First-principles data

DFT-PBEsol predicts that anti-rutile dititanium nitride (100) (9.9 Å thick film) has a density of electronic states g(E) within roughly 0.2 eV on either side of the Fermi level of 1.078 states/eV per atom.
DFT-PBE gives HfRhGa (space group P-62m) a density of electronic states g(E) within roughly 0.2 eV on either side of the Fermi level of 0.611 states/eV per atom.
DFT-PBEsol gives CeCu2Ge2 (100) (space group I4/mmm) (4.1 Å thick film) a density of electronic states g(E) within roughly 0.2 eV on either side of the Fermi level of 1.861 states/eV per atom, an electron spin polarization in an energy window around EF of 79.13 % and a largest on-site spin moment of 0.707 μ_B.
DFT-PBE gives the (010) surface of CuAu (space group C2/m) (13.7 Å film) a density of electronic states g(E) within roughly 0.2 eV on either side of the Fermi level of 0.351 states/eV per atom.
DFT (LDA) gives a sheet of NbSe2 (space group P63/mmc) (2 layers) a density of electronic states g(E) within roughly 0.2 eV on either side of the Fermi level of 0.749 states/eV per atom.
DFT-PBEsol predicts that Ni3Al4 (110) (space group C2/m) (10.9 Å thick film) has a density of electronic states g(E) within roughly 0.2 eV on either side of the Fermi level of 0.501 states/eV per atom.
DFT (LDA) gives the (11-20) surface of NbVN2 (space group P-6m2) (8.6 Å film) a density of electronic states g(E) within roughly 0.2 eV on either side of the Fermi level of 0.587 states/eV per atom.
DFT-PBEsol gives TiNbGeSi3 (space group C2) a density of electronic states g(E) within roughly 0.2 eV on either side of the Fermi level of 0.268 states/eV per atom.
DFT-PBEsol predicts that TiCuAl2 (100) (space group Pmn2_1) (4.1 Å thick film) has a density of electronic states g(E) within roughly 0.2 eV on either side of the Fermi level of 0.885 states/eV per atom.
DFT-r2SCAN predicts that TiCoNiAl (110) (space group P4mm) (4.1 Å thick film) has a density of electronic states g(E) within roughly 0.2 eV on either side of the Fermi level of 0.722 states/eV per atom.
DFT-PBE predicts that tin (100) (space group Imma) (5.8 Å thick film) (remark: doubtful: the k-mesh, or the interpolation on it, may be too coarse) has a density of electronic states g(E) within roughly 0.2 eV on either side of the Fermi level of 0.689 states/eV per atom.
DFT-PBEsol gives the (10-10) surface of Ba2TiNbS6 (space group P-3m1) (17.5 Å film) a density of electronic states g(E) within roughly 0.2 eV on either side of the Fermi level of 0.108 states/eV per atom.